{"formula": "C2N4Ti", "sg": "Pn-3m", "xc": "r²SCAN", "net spin moment [Bohr magnetons per atom]": 0.00}